{"formula": "CH2CHO(ads) → CHCHO(ads) + H(ads) on the Cu(111) surface", "xc": "optB88-vdW//rev-vdW-DF2", "remark": "not checked against measurements", "reaction energy relative to isolated adsorbed species, without coadsorbate interactions [eV]": 0.45}
{"formula": "aqueous Zr-O scission with HF2⁻ as the etching species (ZrF3-OZr(OH)3 cluster for ZrO2)", "case": "3 additional explicit water molecules, 1 M etchant, pathway in which the metal first binds the incoming group", "xc": "ωB97M-V/SMD//B3LYP-D4", "remark": "this method missed its lab check; includes the metal's uptake of water; the metal may hold too few waters; forms with a further bridge, which can be much lower, were left out", "electronic energy ΔE of the prereaction complex referenced to the free reactants [kJ/mol]": -173.9, "TS1 electronic energy relative to infinitely separated reactants (Zr-F bond forming, H transferring) [kJ/mol]": -143.6, "ΔE_elec(separated reactants → IM1, bond unbroken, new metal-bound group other than H2O) [kJ/mol]": -225.6, "electronic energy of the second transition state relative to the separated reactants (Zr-F forms and H transfer) [kJ/mol]": -174.4, "relative electronic energy of intermediate 2 with the bond uncleaved and a new ligand other than water at the metal center (separated reactants = 0) [kJ/mol]": -257.1, "electronic energy of TS3 (2 H transfers) relative to the separated reactants [kJ/mol]": -209.6}